Simulation summary

Within r2SCAN+rVV10, PbH2F6 (C2/c) is found to have an avg. Bader charge (Pb) of 2.52 e, an avg. Bader charge (H) of 0.76 e and an avg. Bader charge (F) of -0.67 e. Within r2SCAN, Sc2(CO3)3 (scandium carbonate) (I2_13) is found to have an avg. Bader charge (Sc) of 2.19 e, an avg. Bader charge (C) of 2.40 e and an avg. Bader charge (O) of -1.29 e. K2TiSnCl8 (P2/m) was studied in r2SCAN+rVV10, where its avg. Bader charge (K) equals 0.86 e, its avg. Bader charge (Ti) equals 2.09 e, its avg. Bader charge (Sn) equals 1.43 e and its avg. Bader charge (Cl) equals -0.65 e. Within r2SCAN, LaAg2InF8 (P2/m) is found to have an avg. Bader charge (Ag) of 0.81 e, an avg. Bader charge (La) of 2.37 e, an avg. Bader charge (In) of 2.22 e and an avg. Bader charge (F) of -0.78 e. Sc4Ru2In5 (P2/m) was studied in r2SCAN, where its avg. Bader charge (Sc) equals 1.45 e, its avg. Bader charge (Ru) equals -1.63 e and its avg. Bader charge (In) equals -0.51 e. Ca2RhPuO6 (P2_1/c) was studied in r2SCAN+U, where its avg. Bader charge (Ca) equals 1.60 e, its avg. Bader charge (Rh) equals 1.43 e, its avg. Bader charge (Pu) equals 2.48 e and its avg. Bader charge (O) equals -1.18 e. ZrTi2Pd3 (P4/mmm) was studied in r2SCAN, where its avg. Bader charge (Zr) equals 1.15 e, its avg. Bader charge (Ti) equals 1.30 e and its avg. Bader charge (Pd) equals -1.25 e. K4NaCuAs2 (P63/mmc) was studied in r2SCAN+rVV10, where its avg. Bader charge (K) equals 0.71 e, its avg. Bader charge (Na) equals 0.80 e, its avg. Bader charge (Cu) equals -0.42 e and its avg. Bader charge (As) equals -1.62 e. Ti3AlC (Cmcm) was studied in r2SCAN, where its avg. Bader charge (Ti) equals 1.20 e, its avg. Bader charge (Al) equals -1.42 e and its avg. Bader charge (C) equals -2.18 e. Within r2SCAN, LaMoN3 (P2_1/m) is found to have an avg. Bader charge (La) of 2.04 e, an avg. Bader charge (Mo) of 2.28 e and an avg. Bader charge (N) of -1.44 e. KPrP4O12 (C2/c) was studied in r2SCAN, where its avg. Bader charge (K) equals 0.91 e, its avg. Bader charge (Pr) equals 2.43 e, its avg. Bader charge (P) equals 3.88 e and its avg. Bader charge (O) equals -1.57 e. Within r2SCAN+rVV10, KBeGaBr4 (P2_1/m) is found to have an avg. Bader charge (K) of 0.85 e, an avg. Bader charge (Be) of 1.68 e, an avg. Bader charge (Ga) of 0.71 e and an avg. Bader charge (Br) of -0.81 e. Within r2SCAN+rVV10, K2TcBr5Cl (I4mm) is found to have an avg. Bader charge (K) of 0.88 e, an avg. Bader charge (Tc) of 1.47 e, an avg. Bader charge (Br) of -0.53 e and an avg. Bader charge (Cl) of -0.60 e. Within r2SCAN+rVV10, C10H12CdCl2CuN4O7 (P-1) is found to have an avg. Bader charge (Cl) of -0.69 e. Within r2SCAN, AgGa2Al2 (R-3m) is found to have an avg. Bader charge (Ag) of -0.51 e, an avg. Bader charge (Ga) of -0.17 e and an avg. Bader charge (Al) of 0.43 e. Y2As4O9 (P-1) was studied in r2SCAN, where its avg. Bader charge (Y) equals 2.32 e, its avg. Bader charge (As) equals 1.77 e and its avg. Bader charge (O) equals -1.30 e. Li2CuI3 (Cc) was studied in r2SCAN+rVV10, where its avg. Bader charge (Li) equals 0.89 e, its avg. Bader charge (Cu) equals 0.39 e and its avg. Bader charge (I) equals -0.72 e. HfZrTiNi3PdAs4 (Pm) was studied in r2SCAN, where its avg. Bader charge (Hf) equals 1.69 e, its avg. Bader charge (Zr) equals 1.59 e, its avg. Bader charge (Ti) equals 1.43 e, its avg. Bader charge (Ni) equals -0.17 e, its avg. Bader charge (Pd) equals -0.61 e and its avg. Bader charge (As) equals -0.90 e. ordered Rb0.75Na0.25Si (P2_1/c) was studied in r2SCAN, where its avg. Bader charge (Rb) equals 0.74 e, its avg. Bader charge (Na) equals 0.80 e and its avg. Bader charge (Si) equals -0.76 e. Within r2SCAN+rVV10, BaS (P63/mmc) is found to have an avg. Bader charge (Ba) of 1.45 e and an avg. Bader charge (S) of -1.45 e. MnNi5Rh4 (C2/m) was studied in r2SCAN, where its avg. Bader charge (Mn) equals 0.81 e, its avg. Bader charge (Ni) equals 0.10 e and its avg. Bader charge (Rh) equals -0.33 e. KCuSe3 (C2/c) was studied in r2SCAN+rVV10, where its avg. Bader charge (K) equals 0.82 e, its avg. Bader charge (Cu) equals 0.44 e and its avg. Bader charge (Se) equals -0.42 e. Within r2SCAN, K2SrCeO4 (P2/m) is found to have an avg. Bader charge (K) of 0.81 e, an avg. Bader charge (Sr) of 1.55 e, an avg. Bader charge (Ce) of 2.26 e and an avg. Bader charge (O) of -1.36 e. Sc5Bi3S (P6_3/mcm) was studied in r2SCAN, where its avg. Bader charge (Sc) equals 1.39 e, its avg. Bader charge (Bi) equals -1.81 e and its avg. Bader charge (S) equals -1.53 e. Mn2Fe (I4/mmm) was studied in r2SCAN, where its avg. Bader charge (Mn) equals 0.11 e and its avg. Bader charge (Fe) equals -0.21 e. Within r2SCAN, BaAcPd2P2 (P-3m1) is found to have an avg. Bader charge (Ba) of 1.32 e, an avg. Bader charge (Ac) of 1.84 e, an avg. Bader charge (Pd) of -0.54 e and an avg. Bader charge (P) of -1.04 e. Within r2SCAN, Y3Zn3Sn2 (Cmcm) is found to have an avg. Bader charge (Y) of 1.53 e, an avg. Bader charge (Zn) of -0.74 e and an avg. Bader charge (Sn) of -1.20 e. La2Ni3RuGe4 (P-4m2) was studied in r2SCAN, where its avg. Bader charge (La) equals 1.54 e, its avg. Bader charge (Ni) equals -0.43 e, its avg. Bader charge (Ru) equals -0.58 e and its avg. Bader charge (Ge) equals -0.31 e. Within r2SCAN, NbSn (P2_13) is found to have an avg. Bader charge (Nb) of 0.65 e and an avg. Bader charge (Sn) of -0.65 e. Within r2SCAN, Sr2LaAu2 (P4/mbm) is found to have an avg. Bader charge (Sr) of 1.29 e, an avg. Bader charge (La) of 0.69 e and an avg. Bader charge (Au) of -1.64 e. Within r2SCAN, BaFe2Ga9 (P6/mmm) is found to have an avg. Bader charge (Ba) of 1.24 e, an avg. Bader charge (Fe) of -0.40 e and an avg. Bader charge (Ga) of -0.05 e. Ca5Ag (C2/m) was studied in r2SCAN, where its avg. Bader charge (Ag) equals -2.69 e.